First-principles data

We ran r²SCAN on Ga2SeS2 (#9) (calculated at 600 K) and found that its frequency below which heat is carried in 100 nm grains (50%) is 48 cm-1 and its frequency below which heat is carried in 100 nm grains (90%) is 89 cm-1.

We ran r²SCAN on calcium magnesium manganese sulfide (CaMg2MnS4) (#139) and found that its rms displacement at 298 K (Ca, c) is 0.090 Å, its rms displacement at 298 K (Ca, perpendicular to c) is 0.082 Å, its rms displacement at 298 K (Mg, c) is 0.101 Å, its rms displacement at 298 K (Mg, perpendicular to c) is 0.113 Å, its rms displacement at 298 K (Mn, c) is 0.086 Å and its rms displacement at 298 K (Mn, perpendicular to c) is 0.124 Å.